## In3AlAs4 [P-43m], W on In's site, an ordered alloy
DD-RSH-CAM results
nearest-neighbor W-As distance (charge state 0): 2.51 angstrom
W dopant offset from the lattice site at q = 0: 0.06 angstrom

## As2Se3 [C2/m], W on As's site, on the 4i site with 6 Se neighbours at a mean 2.68 Å
DD-RSH-CAM results
nearest-neighbor W-As distance (charge state -4): 2.39 angstrom
W dopant offset from the lattice site at q = -4: 0.53 angstrom